Q: What does rVV10 give for ZnBiBr (Cmcm) (remark: without LO-TO splitting)?
A: The highest zone-center phonon frequency is 174 cm⁻¹.

Task: estimate the DFT-PBEsol result for Rh2CdSn3 (No. 69) (remark: without LO-TO splitting).
Answer: highest zone-center phonon frequency 224 cm⁻¹